Calculated properties

4H-CSi, iridium replacing silicon, 4H, Si(h) site, q = +1 | PBEsol (partly with r2SCAN force constants) + T-matrix (remark: not checked against measurements; the defect's scattering is probably a little low; a charged defect's resonance can depend on the cell's size; from a small supercell, whose images affect the defect strongly; the force constants are rough) | lowest resonance frequency of phonon scattering from scattering phase shifts, sharp and broad resonances alike 3.2 THz
C (Fd-3m, #227), cerium substitutional, charge state +2 | r2SCAN + T-matrix (remark: not checked against measurements) | lowest resonance frequency of phonon scattering from scattering phase shifts, sharp and broad resonances alike 5.2 THz